Computed values

r²SCAN+rVV10 gives the etch step (*Si)2(*SiH)SiH + F2(g) → (*Si)(*SiH)SiHF + *SiF (F2 breaking the Si-Si back bond; biaxially strained by +2%) on Si(100)-(2×1):H with one H per dimer atom (A_cell = 1.23 nm²) a zero-point vibrational energy (ZPVE) contribution to the reaction energy from isolated reactants to product of 0.08 eV.
r²SCAN+rVV10 gives the reaction Hf-O + HBr → Hf-Br + H-O of one molecule with one Hf-O bond in amorphous HfO2 (at one 2.26 Å bond picked as typical, with the attacked Hf bonded to 7 O, and the leaving O to 4 Hf at angles of 103°, 114° and 137° to the bond) (remark: a learned potential made the glass; other bonds change too; the molecule falls apart with no barrier; includes a lasting rearrangement of the glass) a ZPE(products) − ZPE(free reactant molecule) − ZPE(empty glass) of 0.19 eV.